According to r²SCAN, intermetallic Fe$_2$Co$_3$Al [Cmmm] has a bulk modulus of 205 GPa. At the r²SCAN level, intermetallic NbFePt$_4$ [C2/m] shows a site moments (Nb) of -0.21 μB and a site moments (Fe) of 3.25 μB. According to r2SCAN+U+rVV10, the potassium copper magnesium chloride KCuMgCl$_5$ [C2/c] has a quadrupole coupling size (Cu) of 97.1 MHz, a highest NQR line (Cu) of 48.5 MHz, a field gradient Vzz (Mg) of -1.23 ×10²¹ V/m², a field gradient's asymmetry (Mg) of 0.33, a quadrupole coupling size (Mg) of 5.90 MHz and a highest NQR line (Mg) of 1.74 MHz. At the r2SCAN+U level, Zn2Co3O8 [P63mc] shows an energy of formation of -1.18 eV per atom. At the r2SCAN + spin-orbit coupling level, ZrNF [R-3m] shows a valence spin splitting of 0.00 meV, a valence spin splitting coefficient α of 0.00 eV Å, a conduction spin splitting of 0.00 meV and a conduction spin splitting coefficient α of 0.00 eV Å. At the r²SCAN level, intermetallic BaMgAl$_2$Sn [Imm2] shows a states at the Fermi level per eV per atom of its element (Ba 5d) of 0.25, a states at the Fermi level per eV per atom of its element (Al 3p) of 0.24, a states at the Fermi level per eV per atom of its element (Sn 5s) of 0.049 and a states at the Fermi level per eV per atom of its element (Sn 5p) of 0.22. According to r²SCAN, the chromium nitride Cr$_2$N [P2$_1$/c] has a nearest neighbours (Cr–N) of 1.97 Å. At the HSE level, SrGe2Br6 [P21/c] shows a computed least direct gap of 3.79 eV and a computed band gap with spin-orbit coupling of 3.60 eV. At the r²SCAN level, intermetallic DyCoIn$_5$ [P4/mmm] shows a unscreened plasma energy of free electrons of 4.40 eV, a least unscreened plasma energy over polarisations of 3.50 eV, a lowest plasmon of 12.57 eV, a sunlight absorbed by an opaque piece of 39 %, a daylight through a 10 nm film of 12 % and a width of hyperbolic range of 0.00 eV. At the r2SCAN+rVV10 level, KMnPu2Se4 [Cmcm] shows a states at Fermi level with spin-orbit coupling of 0.63 per eV per atom. According to r²SCAN, ScTiIr2 [P4/mmm] has a quadrupole coupling size (Ti) of 1.44 MHz and a highest NQR line (Ti) of 0.309 MHz. At the r²SCAN level, the barium platinum silicide BaPt$_4$Si$_{12}$ [Im-3] shows an electrons per atom (filled shells, Ba 5p) of 5.9, a band centre from the Fermi level (filled shells, Ba 5p) of -12.78 eV, an electrons per atom (filled shells, Pt 5d) of 8.9, a band centre from the Fermi level (filled shells, Pt 5d) of -4.10 eV, an electrons per atom (filled shells, Si 3p) of 2.7 and a band centre from the Fermi level (filled shells, Si 3p) of -3.34 eV. At the r2SCAN+rVV10 level, C$_8$H$_{16}$Cl$_2$N$_2$OPtS [P-1] shows a cohesive energy with spin-orbit coupling of 4.19 eV/atom. According to r2SCAN+rVV10 shifted to the HSE06 gap, Sr$_2$CdAsP [Cmc2$_1$] has a computed onset above band gap of 0.23 eV, an onset of direct absorption at 10 per μm of 2.42 eV, a direct absorption at 589 nm of 4.3 per μm and an efficiency of an ideal solar cell 0.5 μm thick by direct absorption of 25.7 %. According to r2SCAN+rVV10, RbSnSbSe$_3$ [P2$_1$/m] has a mean Bader charge (Rb) of 0.81 e, a mean Bader charge (Sn) of 0.71 e, a mean Bader charge (Sb) of 1.07 e and a mean Bader charge (Se) of -0.86 e. According to r2SCAN+rVV10, Cs2RbP2 [C2/c] has a spin polarisation of current of -100 %.